Relaxed structures from a DFT study of Cl at the coincidence interface of Cu(111) with two sheets of 2H-MoS2

They can include metastable forms and reference structures, such as a clean host or a free molecule. Learned potentials proposed many of the starting structures, and made any amorphous part.

A slab (ClCu114Mo24S48), relaxed in r2SCAN+rVV10 with the first 31 atoms held:
187
Lattice="-10.0695 4.3602 0 1.2587 -10.9005 0 0 0 34.94" pbc="T T F"
S -2.632 -4.004 15.807
S -2.005 -9.453 15.914
S -7.037 -7.276 15.914
S -3.888 -6.866 15.863
S -0.783 -6.52 15.862
S -8.925 -4.73 15.922
S -5.735 -4.347 15.862
S -7.665 -1.822 15.914
S -4.483 -1.485 15.863
S -1.377 -1.145 15.862
S -9.595 0.7 15.863
S -6.408 1.083 15.93
Cu -3.868 -6.247 18.131
Cu -1.297 -6.195 18.132
Cu -5.197 -4.064 18.132
Cu -2.632 -4.004 18.092
Cu -0.071 -3.953 18.131
Cu -3.956 -1.811 18.131
Cu -1.401 -1.752 18.132
Cu -2.593 -8.385 18.217
Cu -6.429 -6.229 18.224
Cu -8.876 -1.819 18.224
Cu -6.445 -1.847 18.217
Cu -7.65 0.378 18.24
Cu -5.176 0.36 18.24
Cu -2.66 0.397 18.224
Cu -6.398 2.511 18.24
Cu -8.927 2.581 18.217
Cu 1.121 -10.511 18.276
Cu -0.075 -8.361 18.276
Cu -7.684 -4.04 18.276
Cl -0.377 -2.332 4.186
S -3.684 -8.732 6.534
S -0.534 -8.369 6.534
S -8.719 -6.547 6.533
S -5.572 -6.188 6.534
S -2.425 -5.825 6.536
S -7.46 -3.645 6.534
S -4.313 -3.281 6.536
S -1.151 -2.907 6.545
S -9.348 -1.1 6.531
S -6.201 -0.735 6.534
S -3.053 -0.376 6.531
S -8.085 1.804 6.533
Mo -2.004 -9.459 8.091
Mo -7.041 -7.279 8.09
Mo -3.894 -6.917 8.093
Mo -0.746 -6.551 8.092
Mo -8.926 -4.733 8.097
Mo -5.783 -4.371 8.093
Mo -2.631 -4.006 8.102
Mo -7.669 -1.827 8.091
Mo -4.522 -1.464 8.092
Mo -1.37 -1.105 8.09
Mo -9.559 0.722 8.089
Mo -6.409 1.08 8.097
S -3.681 -8.732 9.65
S -0.537 -8.368 9.649
S -5.573 -6.189 9.647
S -7.459 -3.642 9.65
S -9.347 -1.1 9.647
S -6.201 -0.738 9.648
S -3.052 -0.375 9.646
S -8.09 1.808 9.65
S -8.716 -6.553 9.65
S -2.424 -5.826 9.65
S -4.313 -3.28 9.65
S -1.162 -2.915 9.659
S -3.911 -6.929 12.731
S -0.73 -6.565 12.733
S -5.8 -4.371 12.733
S -2.632 -4.005 12.683
S -4.525 -1.434 12.731
S -1.365 -1.077 12.733
S -9.529 0.71 12.731
S -2.007 -9.441 12.761
S -7.048 -7.285 12.761
S -8.925 -4.731 12.774
S -7.653 -1.828 12.761
S -6.408 1.082 12.768
Mo -3.686 -8.724 14.32
Mo -0.538 -8.362 14.325
Mo -8.715 -6.553 14.325
Mo -5.573 -6.182 14.298
Mo -2.429 -5.817 14.254
Mo -7.452 -3.638 14.325
Mo -4.303 -3.274 14.254
Mo -1.164 -2.922 14.254
Mo -9.345 -1.102 14.298
Mo -6.192 -0.731 14.32
Mo -3.047 -0.368 14.299
Mo -8.087 1.802 14.32
Cu -5.134 -6.909 20.229
Cu -2.609 -6.903 20.197
Cu -0.106 -6.898 20.249
Cu -6.402 -4.747 20.249
Cu -3.885 -4.742 20.152
Cu -1.37 -4.721 20.152
Cu -5.155 -2.578 20.197
Cu -2.646 -2.553 20.152
Cu -0.137 -2.534 20.197
Cu -8.937 -0.358 20.229
Cu -3.898 -0.387 20.229
Cu -1.392 -0.369 20.248
Cu -1.365 -9.089 20.275
Cu -7.675 -6.904 20.276
Cu -8.927 -4.732 20.317
Cu -7.671 -2.562 20.276
Cu -6.416 -0.384 20.253
Cu -7.677 1.822 20.253
Cu -5.137 1.81 20.253
Cu -2.632 -5.456 22.239
Cu -3.89 -3.29 22.239
Cu -1.384 -3.283 22.239
Cu -0.122 -9.834 22.318
Cu -3.881 -7.638 22.276
Cu -1.379 -7.639 22.289
Cu -7.659 -5.46 22.319
Cu -5.136 -5.458 22.271
Cu -0.131 -5.45 22.271
Cu -8.937 -3.274 22.319
Cu -6.407 -3.282 22.29
Cu -7.682 -1.095 22.292
Cu -5.156 -1.116 22.276
Cu -2.64 -1.121 22.27
Cu -0.12 -1.106 22.289
Cu -8.939 1.087 22.276
Cu -6.411 1.078 22.287
Cu -3.894 1.063 22.292
Cu -7.658 3.265 22.292
Cu -2.636 -8.383 24.339
Cu -6.401 -6.193 24.346
Cu -3.888 -6.195 24.327
Cu -1.383 -6.193 24.33
Cu -5.15 -4.014 24.33
Cu -2.637 -4.017 24.315
Cu -0.125 -4.01 24.327
Cu -8.94 -1.827 24.346
Cu -6.419 -1.834 24.339
Cu -3.898 -1.845 24.326
Cu -1.378 -1.842 24.33
Cu -5.158 0.337 24.338
Cu -2.64 0.33 24.345
Cu -7.676 0.35 24.338
Cu -8.925 2.528 24.339
Cu -6.406 2.525 24.338
Cu 1.144 -10.56 24.354
Cu -0.124 -8.379 24.354
Cu -7.672 -4.011 24.354
Cu -1.381 -9.113 26.391
Cu -7.668 -6.925 26.391
Cu -5.15 -6.927 26.386
Cu -2.637 -6.93 26.381
Cu -0.125 -6.926 26.388
Cu -8.932 -4.747 26.396
Cu -6.412 -4.744 26.388
Cu -3.896 -4.746 26.375
Cu -1.381 -4.745 26.375
Cu -7.678 -2.562 26.392
Cu -5.16 -2.566 26.382
Cu -2.64 -2.568 26.375
Cu -0.12 -2.563 26.381
Cu -8.936 -0.38 26.386
Cu -6.419 -0.385 26.388
Cu -3.901 -0.392 26.385
Cu -1.38 -0.39 26.388
Cu -7.671 1.796 26.387
Cu -5.155 1.789 26.387
Cu -0.125 -9.836 28.428
Cu -3.898 -7.654 28.424
Cu -1.384 -7.654 28.424
Cu -7.674 -5.472 28.429
Cu -5.155 -5.472 28.421
Cu -2.641 -5.473 28.416
Cu -0.127 -5.47 28.421
Cu -8.937 -3.292 28.429
Cu -6.418 -3.291 28.425
Cu -3.901 -3.293 28.416
Cu -1.384 -3.292 28.416
Cu -7.679 -1.11 28.427
Cu -5.161 -1.114 28.424
Cu -2.643 -1.116 28.421
Cu -0.123 -1.113 28.425
Cu -8.936 1.07 28.424
Cu -6.418 1.067 28.426
Cu -3.901 1.064 28.426
Cu -7.673 3.249 28.426

A slab (ClCu114Mo24S48), relaxed in r2SCAN+rVV10 with the first 31 atoms held:
187
Lattice="-10.0695 4.3602 0 1.2587 -10.9005 0 0 0 34.94" pbc="T T F"
S -2.632 -4.004 15.807
S -2.005 -9.453 15.914
S -7.037 -7.276 15.914
S -3.888 -6.866 15.863
S -0.783 -6.52 15.862
S -8.925 -4.73 15.922
S -5.735 -4.347 15.862
S -7.665 -1.822 15.914
S -4.483 -1.485 15.863
S -1.377 -1.145 15.862
S -9.595 0.7 15.863
S -6.408 1.083 15.93
Cu -3.868 -6.247 18.131
Cu -1.297 -6.195 18.132
Cu -5.197 -4.064 18.132
Cu -2.632 -4.004 18.092
Cu -0.071 -3.953 18.131
Cu -3.956 -1.811 18.131
Cu -1.401 -1.752 18.132
Cu -2.593 -8.385 18.217
Cu -6.429 -6.229 18.224
Cu -8.876 -1.819 18.224
Cu -6.445 -1.847 18.217
Cu -7.65 0.378 18.24
Cu -5.176 0.36 18.24
Cu -2.66 0.397 18.224
Cu -6.398 2.511 18.24
Cu -8.927 2.581 18.217
Cu 1.121 -10.511 18.276
Cu -0.075 -8.361 18.276
Cu -7.684 -4.04 18.276
Cl -5.453 -7.166 4.188
S -3.675 -8.735 6.532
S -0.535 -8.372 6.533
S -8.713 -6.554 6.529
S -5.565 -6.209 6.543
S -2.422 -5.827 6.53
S -7.455 -3.647 6.533
S -4.308 -3.283 6.535
S -1.16 -2.922 6.534
S -9.344 -1.103 6.533
S -6.197 -0.74 6.532
S -3.05 -0.376 6.533
S -8.089 1.801 6.532
Mo -2.001 -9.463 8.095
Mo -7.029 -7.282 8.087
Mo -3.895 -6.92 8.088
Mo -0.743 -6.555 8.09
Mo -8.923 -4.738 8.089
Mo -5.777 -4.377 8.1
Mo -2.631 -4.011 8.091
Mo -7.666 -1.829 8.091
Mo -4.518 -1.465 8.092
Mo -1.371 -1.103 8.09
Mo -9.552 0.711 8.096
Mo -6.407 1.078 8.088
S -3.682 -8.735 9.649
S -0.531 -8.371 9.647
S -8.711 -6.554 9.645
S -2.422 -5.829 9.645
S -7.456 -3.647 9.649
S -4.309 -3.283 9.649
S -1.162 -2.92 9.647
S -9.344 -1.106 9.648
S -6.198 -0.738 9.646
S -3.048 -0.379 9.649
S -8.082 1.804 9.649
S -5.568 -6.194 9.657
S -3.911 -6.929 12.731
S -0.73 -6.565 12.733
S -5.8 -4.371 12.732
S -2.632 -4.005 12.684
S -4.525 -1.434 12.731
S -1.365 -1.077 12.733
S -9.529 0.71 12.731
S -2.006 -9.441 12.761
S -7.047 -7.285 12.761
S -8.925 -4.731 12.774
S -7.653 -1.828 12.761
S -6.408 1.082 12.768
Mo -3.686 -8.723 14.32
Mo -0.538 -8.362 14.325
Mo -8.715 -6.553 14.325
Mo -5.573 -6.182 14.298
Mo -2.429 -5.817 14.254
Mo -7.452 -3.638 14.325
Mo -4.303 -3.274 14.254
Mo -1.163 -2.923 14.254
Mo -9.345 -1.102 14.298
Mo -6.192 -0.732 14.32
Mo -3.047 -0.368 14.298
Mo -8.087 1.802 14.32
Cu -5.134 -6.909 20.229
Cu -2.609 -6.903 20.197
Cu -0.106 -6.898 20.249
Cu -6.402 -4.747 20.249
Cu -3.885 -4.742 20.152
Cu -1.37 -4.721 20.152
Cu -5.155 -2.578 20.197
Cu -2.646 -2.553 20.152
Cu -0.137 -2.534 20.197
Cu -8.937 -0.358 20.229
Cu -3.898 -0.387 20.229
Cu -1.392 -0.369 20.248
Cu -1.365 -9.089 20.275
Cu -7.675 -6.903 20.276
Cu -8.927 -4.732 20.317
Cu -7.671 -2.561 20.276
Cu -6.416 -0.384 20.253
Cu -7.677 1.822 20.253
Cu -5.137 1.81 20.253
Cu -2.632 -5.456 22.239
Cu -3.89 -3.289 22.239
Cu -1.384 -3.283 22.239
Cu -0.122 -9.834 22.318
Cu -3.881 -7.638 22.276
Cu -1.379 -7.639 22.289
Cu -7.659 -5.459 22.319
Cu -5.136 -5.457 22.271
Cu -0.131 -5.45 22.271
Cu -8.937 -3.274 22.319
Cu -6.407 -3.282 22.29
Cu -7.682 -1.095 22.292
Cu -5.156 -1.116 22.276
Cu -2.64 -1.12 22.27
Cu -0.12 -1.106 22.288
Cu -8.939 1.087 22.276
Cu -6.411 1.078 22.287
Cu -3.894 1.064 22.292
Cu -7.658 3.265 22.292
Cu -2.636 -8.383 24.339
Cu -6.401 -6.193 24.346
Cu -3.888 -6.195 24.327
Cu -1.383 -6.193 24.33
Cu -5.15 -4.014 24.33
Cu -2.637 -4.016 24.315
Cu -0.125 -4.01 24.327
Cu -8.94 -1.826 24.346
Cu -6.419 -1.834 24.339
Cu -3.898 -1.845 24.326
Cu -1.378 -1.842 24.33
Cu -5.158 0.337 24.338
Cu -2.64 0.331 24.345
Cu -7.676 0.35 24.338
Cu -8.925 2.528 24.339
Cu -6.406 2.525 24.338
Cu 1.144 -10.56 24.354
Cu -0.124 -8.379 24.354
Cu -7.672 -4.011 24.354
Cu -1.381 -9.113 26.391
Cu -7.668 -6.925 26.391
Cu -5.15 -6.927 26.386
Cu -2.637 -6.93 26.381
Cu -0.125 -6.925 26.388
Cu -8.932 -4.746 26.396
Cu -6.412 -4.744 26.388
Cu -3.896 -4.746 26.375
Cu -1.381 -4.744 26.375
Cu -7.678 -2.562 26.392
Cu -5.16 -2.566 26.382
Cu -2.64 -2.568 26.375
Cu -0.12 -2.563 26.381
Cu -8.936 -0.38 26.386
Cu -6.419 -0.385 26.388
Cu -3.901 -0.392 26.385
Cu -1.38 -0.39 26.388
Cu -7.671 1.797 26.387
Cu -5.155 1.789 26.387
Cu -0.125 -9.835 28.428
Cu -3.898 -7.654 28.424
Cu -1.384 -7.654 28.424
Cu -7.674 -5.472 28.429
Cu -5.155 -5.472 28.421
Cu -2.641 -5.473 28.416
Cu -0.127 -5.47 28.421
Cu -8.937 -3.291 28.429
Cu -6.418 -3.291 28.425
Cu -3.901 -3.293 28.416
Cu -1.384 -3.292 28.416
Cu -7.679 -1.11 28.427
Cu -5.161 -1.114 28.424
Cu -2.643 -1.116 28.421
Cu -0.123 -1.113 28.425
Cu -8.935 1.07 28.424
Cu -6.418 1.068 28.426
Cu -3.901 1.064 28.426
Cu -7.673 3.249 28.426

A slab (ClCu114Mo24S48), relaxed in r2SCAN+rVV10 with the first 31 atoms held:
187
Lattice="-10.0695 4.3602 0 1.2587 -10.9005 0 0 0 34.94" pbc="T T F"
S -2.632 -4.004 15.807
S -2.005 -9.453 15.914
S -7.037 -7.276 15.914
S -3.888 -6.866 15.863
S -0.783 -6.52 15.862
S -8.925 -4.73 15.922
S -5.735 -4.347 15.862
S -7.665 -1.822 15.914
S -4.483 -1.485 15.863
S -1.377 -1.145 15.862
S -9.595 0.7 15.863
S -6.408 1.083 15.93
Cu -3.868 -6.247 18.131
Cu -1.297 -6.195 18.132
Cu -5.197 -4.064 18.132
Cu -2.632 -4.004 18.092
Cu -0.071 -3.953 18.131
Cu -3.956 -1.811 18.131
Cu -1.401 -1.752 18.132
Cu -2.593 -8.385 18.217
Cu -6.429 -6.229 18.224
Cu -8.876 -1.819 18.224
Cu -6.445 -1.847 18.217
Cu -7.65 0.378 18.24
Cu -5.176 0.36 18.24
Cu -2.66 0.397 18.224
Cu -6.398 2.511 18.24
Cu -8.927 2.581 18.217
Cu 1.121 -10.511 18.276
Cu -0.075 -8.361 18.276
Cu -7.684 -4.04 18.276
Cl -2.907 -8.139 4.179
S -3.666 -8.712 6.54
S -0.53 -8.362 6.53
S -8.716 -6.541 6.531
S -5.568 -6.181 6.528
S -2.423 -5.812 6.531
S -7.457 -3.637 6.531
S -4.308 -3.274 6.532
S -1.164 -2.91 6.532
S -9.345 -1.093 6.53
S -6.198 -0.73 6.531
S -3.052 -0.365 6.528
S -8.087 1.814 6.531
Mo -2.005 -9.444 8.085
Mo -7.036 -7.27 8.088
Mo -3.885 -6.911 8.086
Mo -0.745 -6.545 8.087
Mo -8.923 -4.725 8.093
Mo -5.778 -4.364 8.088
Mo -2.63 -3.999 8.095
Mo -7.667 -1.822 8.089
Mo -4.52 -1.455 8.088
Mo -1.373 -1.092 8.088
Mo -9.556 0.724 8.09
Mo -6.405 1.089 8.097
S -0.535 -8.359 9.647
S -8.714 -6.544 9.645
S -5.567 -6.181 9.643
S -2.421 -5.82 9.647
S -7.455 -3.636 9.646
S -4.312 -3.272 9.645
S -1.161 -2.907 9.647
S -9.346 -1.094 9.644
S -6.199 -0.729 9.646
S -3.052 -0.364 9.643
S -8.085 1.814 9.646
S -3.678 -8.722 9.655
S -3.911 -6.929 12.731
S -0.73 -6.565 12.733
S -5.8 -4.371 12.733
S -2.632 -4.004 12.683
S -4.525 -1.434 12.731
S -1.365 -1.077 12.733
S -9.529 0.71 12.731
S -2.006 -9.441 12.761
S -7.047 -7.284 12.761
S -8.925 -4.731 12.774
S -7.653 -1.828 12.761
S -6.408 1.083 12.767
Mo -3.686 -8.723 14.32
Mo -0.538 -8.362 14.325
Mo -8.715 -6.552 14.325
Mo -5.573 -6.182 14.298
Mo -2.429 -5.817 14.254
Mo -7.452 -3.638 14.325
Mo -4.303 -3.273 14.254
Mo -1.163 -2.922 14.254
Mo -9.345 -1.102 14.298
Mo -6.191 -0.731 14.32
Mo -3.047 -0.368 14.298
Mo -8.087 1.803 14.32
Cu -5.134 -6.909 20.229
Cu -2.609 -6.903 20.197
Cu -0.106 -6.898 20.249
Cu -6.402 -4.747 20.249
Cu -3.885 -4.742 20.152
Cu -1.37 -4.721 20.152
Cu -5.155 -2.578 20.197
Cu -2.646 -2.553 20.152
Cu -0.137 -2.534 20.197
Cu -8.937 -0.358 20.229
Cu -3.898 -0.387 20.229
Cu -1.392 -0.369 20.248
Cu -1.365 -9.089 20.275
Cu -7.675 -6.903 20.276
Cu -8.927 -4.732 20.317
Cu -7.671 -2.561 20.276
Cu -6.416 -0.384 20.253
Cu -7.677 1.822 20.253
Cu -5.137 1.81 20.253
Cu -2.632 -5.456 22.239
Cu -3.89 -3.289 22.239
Cu -1.384 -3.283 22.239
Cu -0.122 -9.834 22.318
Cu -3.881 -7.638 22.276
Cu -1.379 -7.639 22.289
Cu -7.659 -5.46 22.319
Cu -5.136 -5.458 22.271
Cu -0.131 -5.45 22.271
Cu -8.937 -3.274 22.319
Cu -6.407 -3.282 22.29
Cu -7.682 -1.095 22.292
Cu -5.156 -1.116 22.276
Cu -2.64 -1.121 22.27
Cu -0.121 -1.106 22.288
Cu -8.939 1.087 22.276
Cu -6.411 1.078 22.287
Cu -3.894 1.063 22.292
Cu -7.658 3.265 22.292
Cu -2.636 -8.383 24.339
Cu -6.401 -6.193 24.346
Cu -3.888 -6.195 24.327
Cu -1.383 -6.193 24.33
Cu -5.15 -4.014 24.33
Cu -2.637 -4.017 24.315
Cu -0.125 -4.01 24.327
Cu -8.94 -1.827 24.346
Cu -6.419 -1.834 24.339
Cu -3.899 -1.845 24.326
Cu -1.378 -1.842 24.33
Cu -5.158 0.337 24.338
Cu -2.64 0.331 24.345
Cu -7.676 0.35 24.338
Cu -8.925 2.528 24.339
Cu -6.406 2.525 24.338
Cu 1.144 -10.56 24.354
Cu -0.124 -8.379 24.354
Cu -7.672 -4.011 24.354
Cu -1.381 -9.113 26.391
Cu -7.668 -6.925 26.391
Cu -5.15 -6.927 26.386
Cu -2.637 -6.93 26.381
Cu -0.125 -6.926 26.388
Cu -8.932 -4.747 26.396
Cu -6.413 -4.744 26.388
Cu -3.896 -4.746 26.375
Cu -1.381 -4.745 26.375
Cu -7.678 -2.562 26.392
Cu -5.16 -2.566 26.382
Cu -2.64 -2.568 26.375
Cu -0.12 -2.563 26.381
Cu -8.936 -0.38 26.386
Cu -6.419 -0.385 26.388
Cu -3.901 -0.392 26.385
Cu -1.38 -0.39 26.388
Cu -7.671 1.797 26.387
Cu -5.155 1.789 26.387
Cu -0.125 -9.835 28.428
Cu -3.898 -7.654 28.424
Cu -1.384 -7.654 28.424
Cu -7.674 -5.472 28.429
Cu -5.156 -5.472 28.421
Cu -2.641 -5.473 28.416
Cu -0.127 -5.47 28.421
Cu -8.937 -3.292 28.429
Cu -6.418 -3.291 28.425
Cu -3.901 -3.293 28.416
Cu -1.384 -3.292 28.416
Cu -7.68 -1.11 28.427
Cu -5.161 -1.114 28.424
Cu -2.643 -1.116 28.421
Cu -0.123 -1.113 28.424
Cu -8.936 1.07 28.424
Cu -6.418 1.068 28.426
Cu -3.901 1.064 28.426
Cu -7.673 3.249 28.426

A slab (ClCu114Mo24S48), relaxed in r2SCAN+rVV10 with the first 31 atoms held:
187
Lattice="-10.0695 4.3602 0 1.2587 -10.9005 0 0 0 34.94" pbc="T T F"
S -2.632 -4.004 15.807
S -2.005 -9.453 15.914
S -7.037 -7.276 15.914
S -3.888 -6.866 15.863
S -0.783 -6.52 15.862
S -8.925 -4.73 15.922
S -5.735 -4.347 15.862
S -7.665 -1.822 15.914
S -4.483 -1.485 15.863
S -1.377 -1.145 15.862
S -9.595 0.7 15.863
S -6.408 1.083 15.93
Cu -3.868 -6.247 18.131
Cu -1.297 -6.195 18.132
Cu -5.197 -4.064 18.132
Cu -2.632 -4.004 18.092
Cu -0.071 -3.953 18.131
Cu -3.956 -1.811 18.131
Cu -1.401 -1.752 18.132
Cu -2.593 -8.385 18.217
Cu -6.429 -6.229 18.224
Cu -8.876 -1.819 18.224
Cu -6.445 -1.847 18.217
Cu -7.65 0.378 18.24
Cu -5.176 0.36 18.24
Cu -2.66 0.397 18.224
Cu -6.398 2.511 18.24
Cu -8.927 2.581 18.217
Cu 1.121 -10.511 18.276
Cu -0.075 -8.361 18.276
Cu -7.684 -4.04 18.276
Cl -6.676 -3.062 4.186
S -3.685 -8.731 6.534
S -0.538 -8.368 6.535
S -8.719 -6.551 6.535
S -5.573 -6.186 6.531
S -2.426 -5.821 6.535
S -7.445 -3.633 6.544
S -4.309 -3.283 6.534
S -1.168 -2.918 6.535
S -9.348 -1.101 6.531
S -6.202 -0.733 6.533
S -3.055 -0.374 6.534
S -8.088 1.805 6.534
Mo -2.008 -9.458 8.093
Mo -7.041 -7.277 8.091
Mo -3.895 -6.914 8.092
Mo -0.746 -6.551 8.092
Mo -8.926 -4.732 8.1
Mo -5.785 -4.364 8.089
Mo -2.634 -4.006 8.098
Mo -7.665 -1.831 8.089
Mo -4.525 -1.464 8.09
Mo -1.377 -1.102 8.093
Mo -9.557 0.716 8.092
Mo -6.41 1.081 8.097
S -3.683 -8.729 9.65
S -8.718 -6.55 9.65
S -5.574 -6.186 9.646
S -2.425 -5.826 9.649
S -1.163 -2.916 9.65
S -9.346 -1.102 9.646
S -6.201 -0.739 9.65
S -3.056 -0.374 9.647
S -8.09 1.807 9.648
S -0.537 -8.368 9.65
S -7.458 -3.642 9.658
S -4.316 -3.278 9.65
S -3.912 -6.929 12.731
S -0.73 -6.565 12.733
S -5.801 -4.371 12.733
S -2.632 -4.005 12.683
S -4.525 -1.434 12.731
S -1.366 -1.077 12.733
S -9.53 0.71 12.731
S -2.007 -9.441 12.761
S -7.048 -7.285 12.761
S -8.925 -4.731 12.774
S -7.653 -1.828 12.761
S -6.408 1.082 12.768
Mo -3.686 -8.724 14.32
Mo -0.538 -8.362 14.325
Mo -8.715 -6.553 14.325
Mo -5.573 -6.182 14.298
Mo -2.429 -5.817 14.254
Mo -7.452 -3.638 14.325
Mo -4.303 -3.274 14.254
Mo -1.164 -2.923 14.254
Mo -9.345 -1.102 14.298
Mo -6.192 -0.732 14.32
Mo -3.047 -0.368 14.298
Mo -8.087 1.802 14.32
Cu -5.134 -6.909 20.229
Cu -2.609 -6.903 20.197
Cu -0.106 -6.898 20.249
Cu -6.402 -4.747 20.249
Cu -3.885 -4.742 20.152
Cu -1.37 -4.721 20.152
Cu -5.155 -2.578 20.197
Cu -2.646 -2.553 20.152
Cu -0.137 -2.534 20.197
Cu -8.937 -0.358 20.229
Cu -3.899 -0.387 20.229
Cu -1.392 -0.369 20.248
Cu -1.365 -9.089 20.275
Cu -7.676 -6.903 20.276
Cu -8.927 -4.732 20.317
Cu -7.671 -2.562 20.276
Cu -6.416 -0.384 20.253
Cu -7.677 1.822 20.253
Cu -5.137 1.81 20.253
Cu -2.632 -5.456 22.239
Cu -3.89 -3.289 22.239
Cu -1.385 -3.283 22.239
Cu -0.122 -9.834 22.318
Cu -3.881 -7.638 22.276
Cu -1.379 -7.639 22.289
Cu -7.659 -5.46 22.319
Cu -5.136 -5.458 22.271
Cu -0.131 -5.45 22.271
Cu -8.937 -3.274 22.319
Cu -6.407 -3.282 22.29
Cu -7.682 -1.095 22.292
Cu -5.156 -1.116 22.276
Cu -2.64 -1.121 22.27
Cu -0.121 -1.106 22.288
Cu -8.939 1.087 22.276
Cu -6.411 1.078 22.287
Cu -3.894 1.063 22.292
Cu -7.658 3.265 22.292
Cu -2.636 -8.383 24.339
Cu -6.401 -6.193 24.346
Cu -3.888 -6.195 24.327
Cu -1.383 -6.193 24.33
Cu -5.15 -4.014 24.33
Cu -2.637 -4.017 24.315
Cu -0.125 -4.01 24.327
Cu -8.94 -1.827 24.346
Cu -6.419 -1.834 24.339
Cu -3.899 -1.845 24.326
Cu -1.379 -1.842 24.33
Cu -5.158 0.337 24.338
Cu -2.64 0.331 24.345
Cu -7.676 0.35 24.338
Cu -8.925 2.528 24.339
Cu -6.406 2.525 24.338
Cu 1.144 -10.56 24.354
Cu -0.124 -8.379 24.354
Cu -7.672 -4.011 24.354
Cu -1.382 -9.113 26.391
Cu -7.668 -6.925 26.391
Cu -5.15 -6.927 26.386
Cu -2.637 -6.93 26.381
Cu -0.125 -6.926 26.388
Cu -8.932 -4.747 26.396
Cu -6.413 -4.744 26.388
Cu -3.896 -4.746 26.375
Cu -1.382 -4.745 26.375
Cu -7.678 -2.562 26.392
Cu -5.16 -2.566 26.382
Cu -2.64 -2.568 26.375
Cu -0.12 -2.563 26.381
Cu -8.936 -0.38 26.386
Cu -6.419 -0.385 26.388
Cu -3.901 -0.392 26.385
Cu -1.38 -0.39 26.388
Cu -7.671 1.796 26.387
Cu -5.155 1.789 26.387
Cu -0.125 -9.835 28.428
Cu -3.898 -7.654 28.424
Cu -1.384 -7.654 28.424
Cu -7.674 -5.472 28.429
Cu -5.156 -5.472 28.421
Cu -2.641 -5.473 28.416
Cu -0.127 -5.47 28.421
Cu -8.937 -3.292 28.429
Cu -6.418 -3.291 28.425
Cu -3.901 -3.293 28.416
Cu -1.384 -3.292 28.416
Cu -7.68 -1.11 28.427
Cu -5.161 -1.114 28.424
Cu -2.643 -1.116 28.421
Cu -0.123 -1.113 28.424
Cu -8.936 1.07 28.424
Cu -6.418 1.068 28.426
Cu -3.901 1.064 28.426
Cu -7.673 3.249 28.426
